DFT results

With r²SCAN+rVV10, we obtain for a (1 0 0)-oriented Ti₄Fe surface [I4/m, No. 87] (7.1-Å-thick slab) a density of states within about 0.2 eV of the Fermi energy of 1.272 states/eV per atom. Calculations on a (101̄0)-oriented SrAgIn surface [P6̄2m, No. 189] (13.5-Å-thick slab) with r2SCAN yield a density of states within about 0.2 eV of the Fermi energy of 0.567 states/eV per atom. Calculations on a (3 1 1)-oriented alpha′-Ag₃In surface [Pm3̄m, No. 221] (7.5-Å-thick slab) with PBEsol (remark: doubtful) yield a density of states within about 0.2 eV of the Fermi energy of 0.372 states/eV per atom. Calculations on a (1 0 0)-oriented Co₃Ni₂O₈ surface [C2/m, No. 12] (4.4-Å-thick slab) with r2SCAN yield a density of states within about 0.2 eV of the Fermi energy of 0.319 states/eV per atom, a spin polarization ratio near the Fermi energy of -26.91 % and a max. atomic spin moment m_s of 1.493 Bohr magnetons. Calculations on a (112̄0)-oriented WMo₂AlN₄ surface [P3m1, No. 156] (7.4-Å-thick slab) with rev-vdW-DF2 (remark: doubtful: a missing or small moment may come from starting with too little spin, or none) yield a density of states within about 0.2 eV of the Fermi energy of 0.314 states/eV per atom. Calculations on the (11-20) surface of MnFe2Ni [P3m1] (3.7 Å film) with HSE06 yield a density of states within about 0.2 eV of the Fermi energy of 0.208 states/eV per atom, a spin polarization ratio near the Fermi energy of 12.88 % and a max. atomic spin moment m_s of 4.322 Bohr magnetons. With r²SCAN+D3(BJ)-ATM, we obtain for a (1 0 0)-oriented Ag₂Zn₈Ga surface [C2/m, No. 12] (20.1-Å-thick slab) (remark: doubtful) a density of states within about 0.2 eV of the Fermi energy of 0.264 states/eV per atom. With r2SCAN, we obtain for VCr₄Al [P4/mmm, No. 123] (remark: doubtful) a density of states within about 0.2 eV of the Fermi energy of 0.498 states/eV per atom, a spin polarization ratio near the Fermi energy of 18.39 % and a max. atomic spin moment m_s of 2.209 Bohr magnetons. With PBEsol, we obtain for a (1 0 0)-oriented Mn₃Fe surface [I4/mmm, No. 139] (8.7-Å-thick slab) (remark: doubtful) a density of states within about 0.2 eV of the Fermi energy of 1.238 states/eV per atom, a spin polarization ratio near the Fermi energy of -8.06 % and a max. atomic spin moment m_s of 2.841 Bohr magnetons. With PBEsol, we obtain for the (10-10) surface of CaC6 [R-3m] (5.0 Å film) (remark: doubtful) a density of states within about 0.2 eV of the Fermi energy of 0.275 states/eV per atom. With r²SCAN+SOC, we obtain for the (110) surface of SrAg2Al2 [P4/nmm] (4.4 Å film) (remark: doubtful) a density of states within about 0.2 eV of the Fermi energy of 0.435 states/eV per atom. Calculations on a (0 1 0)-oriented CaMg₅Ag₂ surface [Immm, No. 71] (8.7-Å-thick slab) with r2SCAN (remark: doubtful) yield a density of states within about 0.2 eV of the Fermi energy of 0.585 states/eV per atom. With r2SCAN, we obtain for a (110)-oriented slab of MgIrZn (t ≈ 9 Å, outermost Mg atoms replaced with Cd) a density of states within about 0.2 eV of the Fermi energy of 0.456 states/eV per atom. With PBEsol, we obtain for a (1 0 0)-oriented FeNi₅Ga₂ surface [I4/mmm, No. 139] (5.5-Å-thick slab) a density of states within about 0.2 eV of the Fermi energy of 0.861 states/eV per atom, a spin polarization ratio near the Fermi energy of -48.40 % and a max. atomic spin moment m_s of 3.067 Bohr magnetons. Calculations on a (101̄1)-oriented MgSnP surface [R3̄m, No. 166] (7.6-Å-thick slab) with rVV10 yield a density of states within about 0.2 eV of the Fermi energy of 0.466 states/eV per atom. Calculations on a (1 0 0)-oriented Zr₂AuAl₂ surface [P4/mbm, No. 127] (16.4-Å-thick slab) with PBEsol yield a density of states within about 0.2 eV of the Fermi energy of 0.576 states/eV per atom. Calculations on a (1 0 1)-oriented Hf₅PtZn₄ surface [P4/mmm, No. 123] (6.5-Å-thick slab) with HSE06 yield a density of states within about 0.2 eV of the Fermi energy of 0.505 states/eV per atom. With LDA, we obtain for a (0 1 0)-oriented SrNi₂Ga₂ surface [Fddd, No. 70] (7.8-Å-thick slab) a density of states within about 0.2 eV of the Fermi energy of 0.582 states/eV per atom. With PBEsol, we obtain for a (1 1 0)-oriented Nb₈Au surface [I4/mmm, No. 139] (6.8-Å-thick slab) a density of states within about 0.2 eV of the Fermi energy of 1.290 states/eV per atom. Calculations on a (112̄0)-oriented SrCuGe surface [P6₃/mmc, No. 194] (6.2-Å-thick slab) with PBEsol yield a density of states within about 0.2 eV of the Fermi energy of 0.787 states/eV per atom. With r2SCAN, we obtain for a (0 1 0)-oriented Ti₂TaMo₆ surface [C2/m, No. 12] (6.6-Å-thick slab) a density of states within about 0.2 eV of the Fermi energy of 1.083 states/eV per atom. Calculations on a (1 0 0)-oriented ZrPS surface [P4/nmm, No. 129] (8.9-Å-thick slab) with LDA yield a density of states within about 0.2 eV of the Fermi energy of 0.579 states/eV per atom. With PBEsol, we obtain for a (0 0 1)-oriented AlSn₄ surface [Ccce, No. 68] (13.2-Å-thick slab) (remark: doubtful) a density of states within about 0.2 eV of the Fermi energy of 0.488 states/eV per atom. With r2SCAN, we obtain for Ti₃Ir [Fm3̄m, No. 225] a density of states within about 0.2 eV of the Fermi energy of 1.478 states/eV per atom and a ⟨v_F⟩ of 3.110 10⁵ m/s.